Computed values

compound, functional, remark, adatom energy at the step bottom relative to the terrace [eV]
isolated Ni adatom at the A-type step (square microfacet) of Ti(0001), DFT (PBEsol), the program warned about an electronic state, -0.526
Rh adatom at a close-packed Pt(100) step, DFT (PBEsol), functionals disagree on its spin, -0.246
a single Hf adatom at a B step (with a triangular microfacet) of Ru(0001), RPBE, -, -0.628
Pd self-adatom at a close-packed step on Pd(100), RPBE, the slab's magnetism may be an artefact, -0.245
Nb self-adatom at a close-packed step on Nb(110), RPBE, the slab's magnetism may be an artefact, -1.180
adsorbed Zr monomer at a type-B step (triangular microfacet) on Rh(111), RPBE, -, -0.685
isolated Sb adatom at the A-type step (square microfacet) of Cu(111), RPBE, -, -0.779
adsorbed Ti monomer at a type-B step (triangular microfacet) on Al(111), r2SCAN+rVV10, "the adatom is metastable, as it's lower once it enters or rearranges the surface; functionals disagree on its spin", -1.078